At the vdW-DF3-opt2 level, the Mg-Pt-Pd-Ag compound Mg₄PtPd₂Ag [R-3m] shows an average DOS within approximately ±0.2 eV of the Fermi level of 0.359 states/eV per atom. According to WC, the Mn-Co-Tl compound MnCo₂Tl₃ [P4/mmm] has an average DOS within approximately ±0.2 eV of the Fermi level of 1.096 states/eV per atom, a spin polarization near E_F of -59.65 % and a largest single-site spin moment (m_max) of 3.835 μB. At the DFT-PBEsol level, copper tin bismuth antimonide (Cu₆Sn₂BiSb) [P-6m2] (remark: doubtful: the k-mesh, or the interpolation on it, may be too coarse) shows an average DOS within approximately ±0.2 eV of the Fermi level of 0.329 states/eV per atom. According to WC, barium zinc germanide (Ba₃Zn₄Ge₂) [C2/m] has an average DOS within approximately ±0.2 eV of the Fermi level of 0.625 states/eV per atom.